Relaxed structures from a DFT study of Sn on Ga's site next to interstitial H in GaN (P63mc)

They can include metastable forms and reference structures, such as a clean host or a free molecule. Learned potentials proposed many of the starting structures, and made any amorphous part.

A periodic cell (Ga77HN78Sn, charge +2), relaxed in HSE06:
157
Lattice="11.1469 -2.7582 5.178 -1.5924 -8.2745 10.356 6.3697 -5.5163 -10.356" pbc="T T T"
N 7.961 -6.428 -8.402
Ga 6.367 -7.355 -7.763
N 9.549 -7.359 -5.819
N 12.716 -7.367 -5.823
N 6.369 -7.348 -5.814
N 4.773 -4.598 -5.804
Ga 6.376 -9.188 -5.189
Ga 4.771 -6.441 -5.178
Ga 7.964 -6.442 -5.174
Ga 11.133 -6.44 -5.179
N 6.377 -9.184 -3.227
N 9.561 -9.194 -3.231
N 12.739 -9.196 -3.232
N 15.921 -9.196 -3.231
N 4.775 -6.431 -3.229
N 7.97 -6.43 -3.228
N 11.146 -6.435 -3.229
N 3.184 -3.677 -3.224
N 6.368 -3.679 -3.217
Ga 4.768 -10.088 -2.661
Ga 7.975 -10.112 -2.613
Ga 11.151 -10.116 -2.594
Ga 14.322 -10.121 -2.592
Ga 9.559 -7.356 -2.595
Ga 12.727 -7.362 -2.589
Ga 15.879 -7.384 -2.556
Ga 6.374 -7.331 -2.621
Ga 4.774 -4.594 -2.589
Ga 7.962 -4.594 -2.587
N 6.445 -12.907 -0.662
N 4.767 -10.024 -0.679
N 6.374 -7.308 -0.658
N 7.963 -10.107 -0.645
N 11.149 -10.114 -0.641
N 14.331 -10.111 -0.644
N 9.557 -7.355 -0.639
N 12.739 -7.355 -0.64
N 3.178 -7.336 -0.642
N 4.777 -4.594 -0.636
N 7.964 -4.591 -0.636
N 11.148 -4.6 -0.637
N 3.194 -1.848 -0.636
Ga 6.396 -9.117 -0.131
Sn 4.762 -11.957 -0.027
Ga 8.021 -11.943 -0.002
Ga 11.162 -11.949 -0.001
Ga 14.326 -11.947 -0.013
Ga 9.57 -9.187 -0.011
Ga 12.741 -9.191 -0.007
Ga 4.769 -6.421 -0.014
Ga 7.98 -6.42 -0.016
Ga 11.151 -6.435 -0.003
Ga 14.323 -6.436 0.007
Ga 3.187 -3.684 -0.002
Ga 6.37 -3.677 -0.005
Ga 9.558 -3.681 -0.011
Ga 1.612 -0.966 0.007
H 6.437 -10.334 1.633
N 9.548 -14.713 1.948
N 14.317 -11.943 1.942
N 6.357 -9.341 1.893
N 3.15 -9.186 1.946
N 9.59 -9.182 1.948
N 12.748 -9.186 1.946
N 4.782 -6.468 1.944
N 7.962 -6.466 1.942
N 6.366 -3.69 1.949
N 9.549 -3.697 1.945
N 4.772 -11.94 2.028
N 7.96 -11.93 1.959
N 11.145 -11.95 1.954
N 1.588 -6.432 1.954
N 11.15 -6.432 1.951
N 3.184 -3.686 1.95
Ga 6.4 -12.892 2.636
Ga 9.568 -12.886 2.591
Ga 12.735 -12.875 2.581
Ga 11.183 -10.114 2.591
Ga 14.332 -10.104 2.579
Ga 12.742 -7.351 2.588
Ga 3.165 -7.345 2.597
Ga 6.375 -7.278 2.616
Ga 9.576 -7.349 2.596
Ga 1.588 -4.593 2.589
Ga 4.772 -4.599 2.586
Ga 7.957 -4.603 2.581
Ga 11.149 -4.598 2.584
Ga 3.187 -1.848 2.59
Ga 6.359 -1.848 2.581
Ga 4.644 -10.097 2.685
Ga 8.126 -10.132 2.682
N 14.246 -15.678 4.507
N 9.551 -12.873 4.54
N 12.736 -12.875 4.54
N 1.592 -10.116 4.542
N 11.149 -10.112 4.543
N 3.184 -7.361 4.541
N 6.367 -7.384 4.526
N 9.557 -7.357 4.544
N 12.736 -7.348 4.541
N 1.593 -4.596 4.54
N 4.775 -4.612 4.534
N 7.944 -4.623 4.532
N 11.146 -4.59 4.542
N 6.373 -12.868 4.562
N 4.765 -10.112 4.58
N 7.977 -10.112 4.578
Ga 12.675 -14.707 5.18
Ga 4.771 -11.966 5.199
Ga 7.969 -11.963 5.206
Ga 11.137 -11.948 5.179
Ga 14.287 -11.906 5.173
Ga 3.161 -9.187 5.207
Ga 6.371 -9.206 5.2
Ga 9.576 -9.183 5.21
Ga 12.732 -9.179 5.18
Ga 7.964 -6.453 5.184
Ga 1.594 -6.431 5.169
Ga 4.769 -6.443 5.18
Ga 11.149 -6.436 5.182
Ga 3.187 -3.681 5.172
Ga 6.358 -3.689 5.175
Ga 9.528 -3.733 5.18
N 12.735 -14.711 7.127
N 7.962 -11.949 7.144
N 11.135 -11.948 7.13
N 3.181 -9.193 7.145
N 6.371 -9.197 7.137
N 9.558 -9.189 7.149
N 1.604 -6.434 7.124
N 4.783 -6.44 7.125
N 7.961 -6.442 7.129
N 11.145 -6.43 7.133
Ga 0.026 -7.368 7.715
Ga 9.55 -12.875 7.77
Ga 12.704 -12.875 7.773
Ga 1.594 -10.119 7.769
Ga 4.776 -10.116 7.771
Ga 7.965 -10.111 7.778
Ga 11.146 -10.113 7.777
Ga 3.196 -7.355 7.766
Ga 6.37 -7.358 7.769
Ga 9.556 -7.351 7.777
N 4.778 -10.115 9.72
N 7.964 -10.111 9.731
N 11.148 -10.115 9.73
N 3.203 -7.356 9.72
N 6.372 -7.356 9.717
N 9.556 -7.352 9.732
Ga 6.364 -9.192 10.346
Ga 11.143 -11.958 10.351
Ga 3.191 -9.199 10.353
Ga 9.556 -9.194 10.353
N 11.148 -11.96 12.305
N 6.354 -9.195 12.301
N 9.551 -9.198 12.335
Ga 7.931 -10.133 12.887

A periodic cell (Ga77HN78Sn), relaxed in HSE06:
157
Lattice="11.1469 -2.7582 5.178 -1.5924 -8.2745 10.356 6.3697 -5.5163 -10.356" pbc="T T T"
N 7.962 -6.432 -8.413
Ga 6.37 -7.352 -7.77
N 9.554 -7.351 -5.821
N 12.739 -7.357 -5.817
N 6.371 -7.35 -5.821
N 4.76 -4.61 -5.773
Ga 6.377 -9.189 -5.198
Ga 4.777 -6.449 -5.162
Ga 7.962 -6.441 -5.168
Ga 11.145 -6.439 -5.177
N 6.381 -9.188 -3.253
N 9.567 -9.186 -3.245
N 12.739 -9.194 -3.228
N 15.917 -9.201 -3.225
N 4.78 -6.447 -3.214
N 7.96 -6.438 -3.219
N 11.143 -6.436 -3.227
N 3.184 -3.686 -3.217
N 6.368 -3.679 -3.219
Ga 4.766 -10.076 -2.665
Ga 7.976 -10.108 -2.616
Ga 11.147 -10.112 -2.592
Ga 14.325 -10.119 -2.591
Ga 6.374 -7.364 -2.574
Ga 9.554 -7.356 -2.589
Ga 12.727 -7.357 -2.587
Ga 4.78 -4.605 -2.587
Ga 7.962 -4.598 -2.587
Ga 15.869 -7.387 -2.532
N 6.458 -13.002 -0.74
N 8.016 -10.085 -0.687
N 4.709 -9.972 -0.74
N 11.162 -10.112 -0.64
N 14.334 -10.109 -0.643
N 6.378 -7.368 -0.625
N 12.738 -7.352 -0.636
N 3.167 -7.319 -0.641
N 9.561 -7.344 -0.638
N 4.789 -4.609 -0.636
N 7.965 -4.597 -0.635
N 11.146 -4.597 -0.644
N 3.211 -1.872 -0.64
Ga 11.142 -11.951 -0.002
Sn 4.896 -11.884 0.03
Ga 7.942 -11.919 0.018
Ga 14.319 -11.947 -0.024
Ga 6.392 -9.233 0.02
Ga 9.573 -9.184 -0.012
Ga 12.743 -9.192 -0.001
Ga 4.788 -6.446 -0.001
Ga 7.962 -6.439 0.001
Ga 11.146 -6.432 -0.001
Ga 14.323 -6.437 0.015
Ga 3.198 -3.699 -0.003
Ga 6.373 -3.678 -0.002
Ga 9.556 -3.679 -0.006
Ga 1.617 -0.987 -0.013
H 6.366 -11.034 0.691
N 14.31 -11.936 1.919
N 3.189 -9.196 1.943
N 9.549 -9.197 1.946
N 3.186 -3.676 1.949
N 9.56 -3.675 1.95
N 9.561 -14.716 1.953
N 7.996 -11.977 1.993
N 11.152 -11.952 1.953
N 6.367 -9.151 1.994
N 12.733 -9.189 1.951
N 1.59 -6.435 1.951
N 4.775 -6.429 1.952
N 7.966 -6.427 1.955
N 11.143 -6.439 1.952
N 6.374 -3.678 1.951
N 4.719 -11.985 2.102
Ga 6.392 -12.878 2.627
Ga 9.575 -12.882 2.604
Ga 12.74 -12.867 2.581
Ga 4.783 -10.09 2.627
Ga 7.955 -10.118 2.59
Ga 11.141 -10.113 2.585
Ga 14.324 -10.106 2.585
Ga 3.188 -7.352 2.582
Ga 9.55 -7.359 2.586
Ga 12.734 -7.355 2.59
Ga 6.371 -7.33 2.605
Ga 1.594 -4.594 2.579
Ga 4.778 -4.594 2.584
Ga 7.967 -4.594 2.586
Ga 11.148 -4.602 2.581
Ga 3.188 -1.837 2.584
Ga 6.373 -1.842 2.585
N 14.318 -15.635 4.535
N 12.727 -12.869 4.539
N 1.602 -10.119 4.537
N 7.959 -10.115 4.547
N 11.141 -10.112 4.541
N 3.189 -7.357 4.533
N 9.549 -7.359 4.541
N 12.734 -7.347 4.542
N 1.598 -4.593 4.528
N 4.781 -4.596 4.536
N 7.963 -4.595 4.541
N 11.141 -4.607 4.537
N 6.371 -12.876 4.567
N 9.558 -12.876 4.557
N 4.775 -10.108 4.568
N 6.368 -7.345 4.557
Ga 12.721 -14.704 5.182
Ga 4.771 -11.956 5.184
Ga 7.965 -11.952 5.184
Ga 11.139 -11.949 5.181
Ga 14.287 -11.9 5.165
Ga 3.182 -9.189 5.188
Ga 6.372 -9.188 5.184
Ga 9.548 -9.196 5.177
Ga 12.725 -9.179 5.176
Ga 1.601 -6.432 5.157
Ga 4.774 -6.432 5.181
Ga 7.961 -6.435 5.181
Ga 11.138 -6.442 5.176
Ga 3.191 -3.674 5.166
Ga 6.369 -3.679 5.176
Ga 9.552 -3.693 5.182
N 12.728 -14.715 7.133
N 7.962 -11.951 7.136
N 11.15 -11.953 7.134
N 3.183 -9.191 7.137
N 6.369 -9.195 7.135
N 9.554 -9.194 7.131
N 1.604 -6.433 7.103
N 4.773 -6.435 7.132
N 7.96 -6.439 7.132
N 11.145 -6.434 7.128
Ga 0.027 -7.386 7.691
Ga 9.553 -12.873 7.762
Ga 12.744 -12.874 7.765
Ga 1.598 -10.122 7.765
Ga 4.776 -10.114 7.768
Ga 7.961 -10.113 7.767
Ga 11.147 -10.113 7.763
Ga 3.181 -7.35 7.778
Ga 6.363 -7.357 7.762
Ga 9.554 -7.356 7.763
N 4.779 -10.113 9.721
N 7.964 -10.112 9.721
N 11.15 -10.115 9.716
N 6.363 -7.357 9.712
N 9.554 -7.353 9.716
N 3.18 -7.348 9.728
Ga 11.15 -11.964 10.332
Ga 9.556 -9.193 10.344
Ga 3.187 -9.187 10.355
Ga 6.368 -9.192 10.35
N 11.151 -11.983 12.275
N 6.372 -9.192 12.307
N 9.563 -9.19 12.307
Ga 7.964 -10.111 12.922

A periodic cell (Ga77HN78Sn, charge +2), relaxed in DD-r2SCAN (18.4% exact exchange):
157
Lattice="11.0986 -2.7462 5.1569 -1.5855 -8.2385 10.3138 6.342 -5.4924 -10.3138" pbc="T T T"
N 7.927 -6.399 -8.368
Ga 6.34 -7.323 -7.731
N 6.341 -7.316 -5.791
N 9.507 -7.327 -5.795
N 12.66 -7.335 -5.8
N 4.752 -4.577 -5.78
Ga 6.349 -9.148 -5.167
Ga 4.751 -6.412 -5.157
Ga 7.93 -6.414 -5.153
Ga 11.084 -6.412 -5.158
N 9.52 -9.153 -3.218
N 12.684 -9.156 -3.219
N 15.852 -9.155 -3.218
N 6.35 -9.143 -3.214
N 4.754 -6.403 -3.216
N 7.937 -6.402 -3.215
N 11.098 -6.406 -3.217
N 3.171 -3.66 -3.211
N 6.341 -3.663 -3.204
Ga 7.941 -10.068 -2.602
Ga 11.103 -10.072 -2.584
Ga 14.26 -10.076 -2.581
Ga 4.747 -10.042 -2.65
Ga 6.346 -7.298 -2.611
Ga 9.518 -7.323 -2.584
Ga 12.672 -7.329 -2.579
Ga 4.753 -4.574 -2.578
Ga 7.928 -4.573 -2.576
Ga 15.811 -7.351 -2.545
N 6.419 -12.851 -0.66
N 4.747 -9.977 -0.676
N 6.347 -7.274 -0.656
N 7.928 -10.063 -0.641
N 11.101 -10.07 -0.638
N 14.269 -10.067 -0.641
N 3.164 -7.303 -0.64
N 9.516 -7.322 -0.637
N 12.684 -7.322 -0.638
N 4.757 -4.573 -0.634
N 7.93 -4.571 -0.634
N 11.1 -4.58 -0.635
N 3.181 -1.84 -0.633
Ga 6.369 -9.075 -0.131
Sn 4.741 -11.905 -0.027
Ga 7.987 -11.891 -0.002
Ga 11.114 -11.897 0
Ga 14.264 -11.894 -0.012
Ga 12.686 -9.151 -0.006
Ga 9.529 -9.146 -0.01
Ga 4.748 -6.392 -0.013
Ga 7.946 -6.391 -0.015
Ga 11.103 -6.407 -0.003
Ga 14.261 -6.408 0.008
Ga 3.173 -3.668 -0.001
Ga 6.343 -3.661 -0.004
Ga 1.606 -0.962 0.007
H 6.411 -10.277 1.625
N 9.506 -14.648 1.94
N 11.096 -11.898 1.946
N 14.255 -11.891 1.934
N 6.329 -9.29 1.888
N 3.137 -9.145 1.938
N 9.548 -9.142 1.94
N 12.693 -9.146 1.938
N 1.581 -6.403 1.946
N 4.762 -6.44 1.936
N 7.927 -6.438 1.934
N 11.101 -6.404 1.943
N 3.171 -3.67 1.942
N 6.339 -3.674 1.941
N 9.508 -3.681 1.936
N 4.752 -11.887 2.022
N 7.925 -11.877 1.95
Ga 6.372 -12.836 2.627
Ga 9.526 -12.83 2.581
Ga 12.679 -12.818 2.571
Ga 11.134 -10.069 2.581
Ga 14.27 -10.059 2.569
Ga 3.152 -7.313 2.586
Ga 6.348 -7.252 2.604
Ga 9.534 -7.316 2.585
Ga 12.686 -7.319 2.578
Ga 1.581 -4.573 2.579
Ga 4.752 -4.58 2.575
Ga 7.922 -4.584 2.57
Ga 11.101 -4.578 2.574
Ga 3.173 -1.84 2.579
Ga 6.331 -1.84 2.57
Ga 4.624 -10.052 2.676
Ga 8.09 -10.088 2.672
N 14.181 -15.611 4.487
N 6.346 -12.811 4.544
N 9.51 -12.816 4.521
N 12.681 -12.819 4.521
N 1.585 -10.072 4.523
N 11.1 -10.067 4.524
N 6.34 -7.352 4.507
N 3.17 -7.329 4.522
N 9.516 -7.325 4.525
N 12.681 -7.315 4.522
N 1.586 -4.575 4.521
N 4.754 -4.592 4.515
N 7.909 -4.603 4.513
N 11.097 -4.569 4.523
N 4.745 -10.067 4.562
N 7.942 -10.068 4.559
Ga 1.588 -6.403 5.149
Ga 12.619 -14.644 5.159
Ga 4.751 -11.913 5.179
Ga 7.935 -11.91 5.185
Ga 11.089 -11.896 5.158
Ga 14.225 -11.853 5.152
Ga 6.343 -9.166 5.18
Ga 3.148 -9.146 5.187
Ga 9.535 -9.143 5.189
Ga 12.676 -9.138 5.159
Ga 4.749 -6.415 5.159
Ga 7.928 -6.426 5.163
Ga 11.1 -6.407 5.161
Ga 3.173 -3.665 5.151
Ga 6.33 -3.672 5.153
Ga 9.485 -3.718 5.158
N 12.68 -14.647 7.097
N 7.928 -11.896 7.115
N 11.087 -11.896 7.1
N 3.168 -9.153 7.116
N 6.344 -9.157 7.109
N 9.517 -9.149 7.12
N 1.598 -6.405 7.095
N 4.763 -6.411 7.095
N 7.927 -6.413 7.099
N 11.097 -6.402 7.103
Ga 9.509 -12.818 7.738
Ga 12.649 -12.818 7.741
Ga 1.587 -10.075 7.738
Ga 4.756 -10.071 7.74
Ga 7.931 -10.067 7.748
Ga 11.097 -10.068 7.746
Ga 0.027 -7.336 7.684
Ga 3.183 -7.322 7.735
Ga 6.343 -7.326 7.738
Ga 9.515 -7.318 7.746
N 4.757 -10.071 9.68
N 7.93 -10.067 9.692
N 11.1 -10.07 9.691
N 3.191 -7.324 9.68
N 6.345 -7.323 9.677
N 9.515 -7.32 9.693
Ga 7.931 -11.903 10.303
Ga 11.095 -11.906 10.309
Ga 3.178 -9.159 10.311
Ga 6.337 -9.152 10.304
Ga 9.515 -9.153 10.312
N 11.1 -11.908 12.255
N 6.326 -9.154 12.25
N 9.51 -9.158 12.286
Ga 7.896 -10.089 12.834

A periodic cell (Ga77HN78Sn), relaxed in DD-r2SCAN (18.4% exact exchange):
157
Lattice="11.0986 -2.7462 5.1569 -1.5855 -8.2385 10.3138 6.342 -5.4924 -10.3138" pbc="T T T"
N 7.927 -6.403 -8.378
Ga 6.342 -7.319 -7.737
N 6.344 -7.317 -5.796
N 9.512 -7.318 -5.796
N 12.683 -7.324 -5.792
N 4.74 -4.589 -5.748
Ga 6.349 -9.149 -5.176
Ga 11.096 -6.41 -5.154
Ga 4.757 -6.421 -5.139
Ga 7.928 -6.413 -5.145
N 12.684 -9.153 -3.214
N 15.848 -9.16 -3.211
N 6.354 -9.147 -3.239
N 9.526 -9.145 -3.231
N 4.76 -6.418 -3.2
N 7.926 -6.41 -3.204
N 11.095 -6.408 -3.213
N 3.171 -3.669 -3.202
N 6.341 -3.663 -3.205
Ga 4.746 -10.03 -2.654
Ga 7.942 -10.063 -2.605
Ga 11.098 -10.068 -2.58
Ga 14.263 -10.074 -2.579
Ga 6.347 -7.332 -2.562
Ga 9.513 -7.323 -2.576
Ga 12.672 -7.324 -2.575
Ga 4.759 -4.584 -2.575
Ga 7.927 -4.578 -2.575
Ga 15.801 -7.354 -2.52
N 6.432 -12.948 -0.737
N 7.984 -10.04 -0.685
N 4.688 -9.926 -0.738
N 11.114 -10.067 -0.636
N 14.272 -10.064 -0.639
N 3.153 -7.286 -0.637
N 6.351 -7.336 -0.621
N 9.521 -7.312 -0.634
N 12.683 -7.319 -0.632
N 4.768 -4.589 -0.632
N 7.93 -4.577 -0.631
N 11.098 -4.577 -0.641
N 3.197 -1.864 -0.636
Ga 7.907 -11.865 0.02
Ga 11.093 -11.898 0
Ga 14.257 -11.894 -0.022
Sn 4.874 -11.832 0.03
Ga 6.365 -9.194 0.022
Ga 12.688 -9.151 0.001
Ga 9.533 -9.143 -0.011
Ga 4.767 -6.418 0
Ga 7.927 -6.411 0.003
Ga 11.099 -6.404 0.001
Ga 14.261 -6.408 0.017
Ga 3.185 -3.683 -0.001
Ga 6.345 -3.662 -0.001
Ga 9.515 -3.663 -0.005
Ga 1.611 -0.983 -0.011
H 6.339 -10.985 0.676
N 9.52 -14.652 1.947
N 11.103 -11.899 1.946
N 14.247 -11.883 1.912
N 3.175 -9.156 1.936
N 9.508 -9.156 1.94
N 12.678 -9.149 1.944
N 1.584 -6.407 1.944
N 4.754 -6.4 1.945
N 7.932 -6.398 1.949
N 11.095 -6.41 1.945
N 3.172 -3.66 1.942
N 6.346 -3.662 1.945
N 9.518 -3.658 1.943
N 7.961 -11.924 1.987
N 6.339 -9.111 1.988
N 4.699 -11.932 2.096
Ga 6.364 -12.822 2.62
Ga 9.533 -12.825 2.595
Ga 12.685 -12.811 2.572
Ga 7.921 -10.073 2.582
Ga 11.093 -10.068 2.576
Ga 14.261 -10.062 2.576
Ga 4.762 -10.044 2.62
Ga 3.174 -7.32 2.573
Ga 6.344 -7.297 2.596
Ga 9.509 -7.327 2.577
Ga 12.679 -7.322 2.582
Ga 1.587 -4.574 2.57
Ga 4.758 -4.573 2.575
Ga 7.932 -4.573 2.577
Ga 11.1 -4.581 2.572
Ga 3.175 -1.829 2.575
Ga 6.345 -1.834 2.576
N 14.254 -15.568 4.516
N 9.516 -12.82 4.539
N 12.671 -12.812 4.522
N 1.595 -10.075 4.519
N 7.924 -10.07 4.531
N 11.093 -10.067 4.523
N 3.176 -7.325 4.515
N 6.341 -7.313 4.54
N 9.507 -7.326 4.524
N 12.678 -7.314 4.525
N 1.591 -4.573 4.51
N 4.76 -4.576 4.519
N 7.928 -4.575 4.523
N 11.092 -4.587 4.52
N 6.344 -12.82 4.551
N 4.754 -10.063 4.552
Ga 14.224 -11.846 5.145
Ga 1.594 -6.403 5.138
Ga 3.177 -3.657 5.146
Ga 12.665 -14.64 5.163
Ga 4.75 -11.903 5.165
Ga 7.931 -11.899 5.166
Ga 11.091 -11.896 5.162
Ga 9.507 -9.155 5.158
Ga 3.168 -9.148 5.169
Ga 6.345 -9.148 5.165
Ga 12.669 -9.138 5.157
Ga 4.753 -6.403 5.162
Ga 7.927 -6.406 5.161
Ga 11.09 -6.414 5.156
Ga 6.341 -3.662 5.157
Ga 9.51 -3.677 5.162
N 12.673 -14.65 7.105
N 7.928 -11.899 7.108
N 11.102 -11.9 7.106
N 6.342 -9.155 7.108
N 9.512 -9.154 7.103
N 3.169 -9.15 7.11
N 1.598 -6.404 7.074
N 4.752 -6.406 7.104
N 7.925 -6.41 7.105
N 11.096 -6.405 7.1
Ga 9.512 -12.816 7.732
Ga 12.689 -12.817 7.735
Ga 1.591 -10.078 7.735
Ga 4.755 -10.069 7.739
Ga 7.927 -10.068 7.738
Ga 11.099 -10.068 7.733
Ga 0.028 -7.354 7.66
Ga 3.168 -7.317 7.748
Ga 6.335 -7.324 7.733
Ga 9.512 -7.323 7.734
N 4.758 -10.068 9.683
N 7.929 -10.068 9.683
N 11.102 -10.07 9.678
N 3.166 -7.314 9.69
N 6.335 -7.324 9.674
N 9.512 -7.32 9.678
Ga 11.102 -11.911 10.291
Ga 6.34 -9.151 10.31
Ga 9.515 -9.153 10.304
Ga 3.173 -9.146 10.314
N 11.103 -11.931 12.225
N 6.344 -9.151 12.258
N 9.522 -9.149 12.259
Ga 7.929 -10.067 12.87

A periodic cell (Ga77HN78Sn, charge +2), relaxed in r2SCAN:
157
Lattice="11.1433 -2.7573 5.1844 -1.5919 -8.2718 10.3687 6.3676 -5.5145 -10.3687" pbc="T T T"
N 7.959 -6.426 -8.413
Ga 6.366 -7.352 -7.771
N 9.546 -7.357 -5.827
N 12.711 -7.364 -5.831
N 6.367 -7.345 -5.823
N 4.771 -4.596 -5.811
Ga 6.374 -9.185 -5.194
Ga 4.77 -6.439 -5.183
Ga 7.961 -6.44 -5.179
Ga 11.129 -6.438 -5.184
N 6.376 -9.181 -3.233
N 9.558 -9.19 -3.236
N 12.735 -9.193 -3.237
N 15.916 -9.193 -3.236
N 4.773 -6.429 -3.235
N 7.968 -6.428 -3.233
N 11.142 -6.433 -3.234
N 3.183 -3.675 -3.228
N 6.366 -3.678 -3.222
Ga 4.767 -10.083 -2.664
Ga 7.973 -10.108 -2.615
Ga 11.147 -10.113 -2.596
Ga 14.317 -10.117 -2.594
Ga 9.556 -7.353 -2.596
Ga 12.723 -7.359 -2.591
Ga 15.873 -7.381 -2.557
Ga 6.372 -7.328 -2.624
Ga 4.772 -4.592 -2.591
Ga 7.96 -4.592 -2.589
N 6.449 -12.906 -0.666
N 4.766 -10.013 -0.683
N 6.373 -7.302 -0.661
N 7.961 -10.103 -0.647
N 11.146 -10.111 -0.642
N 14.326 -10.108 -0.646
N 9.555 -7.352 -0.641
N 12.735 -7.352 -0.642
N 3.177 -7.332 -0.644
N 4.776 -4.592 -0.639
N 7.962 -4.589 -0.638
N 11.144 -4.598 -0.639
N 3.194 -1.847 -0.638
Ga 6.395 -9.11 -0.13
Sn 4.761 -11.953 -0.025
Ga 8.02 -11.938 0
Ga 11.159 -11.945 0.001
Ga 14.322 -11.943 -0.012
Ga 9.568 -9.183 -0.01
Ga 12.737 -9.188 -0.005
Ga 4.767 -6.418 -0.012
Ga 7.978 -6.417 -0.015
Ga 11.148 -6.433 -0.002
Ga 14.319 -6.434 0.009
Ga 3.186 -3.683 0
Ga 6.368 -3.675 -0.004
Ga 1.612 -0.966 0.008
H 6.437 -10.322 1.634
N 9.545 -14.708 1.949
N 14.312 -11.939 1.943
N 6.354 -9.329 1.896
N 3.148 -9.181 1.948
N 9.588 -9.178 1.949
N 12.744 -9.183 1.947
N 4.781 -6.466 1.945
N 7.96 -6.463 1.943
N 9.546 -3.696 1.945
N 4.77 -11.936 2.038
N 7.959 -11.926 1.961
N 11.142 -11.946 1.955
N 1.587 -6.429 1.955
N 11.146 -6.43 1.952
N 3.184 -3.685 1.951
N 6.364 -3.689 1.95
Ga 6.399 -12.888 2.642
Ga 9.566 -12.882 2.596
Ga 12.731 -12.87 2.586
Ga 11.18 -10.11 2.596
Ga 14.328 -10.1 2.584
Ga 3.164 -7.342 2.601
Ga 6.374 -7.278 2.62
Ga 9.573 -7.345 2.6
Ga 12.738 -7.348 2.593
Ga 1.588 -4.591 2.594
Ga 4.772 -4.597 2.59
Ga 7.954 -4.601 2.585
Ga 11.146 -4.596 2.589
Ga 3.186 -1.847 2.594
Ga 6.357 -1.847 2.585
Ga 4.642 -10.091 2.691
Ga 8.124 -10.127 2.688
N 14.235 -15.676 4.509
N 9.548 -12.868 4.545
N 12.732 -12.87 4.544
N 1.591 -10.112 4.547
N 11.145 -10.108 4.548
N 3.182 -7.358 4.546
N 6.365 -7.381 4.531
N 9.554 -7.354 4.548
N 12.732 -7.345 4.545
N 1.593 -4.594 4.544
N 4.773 -4.61 4.538
N 7.941 -4.622 4.537
N 11.142 -4.588 4.546
N 6.372 -12.863 4.567
N 4.763 -10.108 4.587
N 7.975 -10.109 4.584
Ga 12.67 -14.702 5.188
Ga 4.77 -11.962 5.207
Ga 7.967 -11.959 5.214
Ga 11.134 -11.944 5.187
Ga 14.282 -11.901 5.181
Ga 3.16 -9.183 5.215
Ga 6.369 -9.203 5.207
Ga 9.574 -9.18 5.218
Ga 12.728 -9.175 5.188
Ga 7.961 -6.452 5.191
Ga 1.594 -6.429 5.177
Ga 4.768 -6.44 5.187
Ga 11.145 -6.433 5.189
Ga 3.186 -3.68 5.18
Ga 6.356 -3.687 5.182
Ga 9.524 -3.733 5.188
N 12.73 -14.706 7.135
N 11.131 -11.944 7.137
N 6.369 -9.194 7.145
N 1.605 -6.431 7.131
N 4.782 -6.437 7.132
N 7.959 -6.44 7.136
N 11.142 -6.428 7.14
N 7.959 -11.944 7.152
N 3.18 -9.19 7.153
N 9.555 -9.186 7.156
Ga 0.027 -7.366 7.725
Ga 9.547 -12.87 7.78
Ga 12.699 -12.87 7.784
Ga 1.593 -10.116 7.78
Ga 4.775 -10.112 7.782
Ga 7.963 -10.107 7.789
Ga 11.142 -10.109 7.787
Ga 3.195 -7.352 7.777
Ga 6.368 -7.355 7.779
Ga 9.553 -7.348 7.787
N 4.777 -10.112 9.73
N 7.962 -10.107 9.742
N 11.145 -10.111 9.741
N 3.204 -7.353 9.73
N 6.371 -7.353 9.727
N 9.554 -7.349 9.742
Ga 7.963 -11.951 10.358
Ga 11.14 -11.954 10.365
Ga 3.19 -9.195 10.367
Ga 6.363 -9.189 10.36
Ga 9.553 -9.19 10.367
N 11.145 -11.956 12.318
N 6.352 -9.191 12.314
N 9.549 -9.195 12.348
Ga 7.928 -10.129 12.903
